{"compound": "free-standing (101) slab of polar orthorhombic (Pca21) ZrO2 with 8 cation layers", "system": "polar axis c, with 1 × (O replaced by NH) on each face per 37 Å² cell", "method": "LDA on r²SCAN+rVV10 geometries", "remark": "not checked against measurements", "parent-crystal ΔE vs. bulk monoclinic (P21/c) [meV per cation]": 40.1}
{"compound": "a free-standing (010) film of 4 cation layers cut from antipolar orthorhombic (Pbca) HfO2", "system": "indexed on a 10.0 × 5.2 × 5.0 Å cell, bare", "method": "HSE06 on r²SCAN+rVV10 geometries", "remark": "not checked against measurements", "parent-crystal ΔE vs. bulk monoclinic (P21/c) [meV per cation]": 57.8}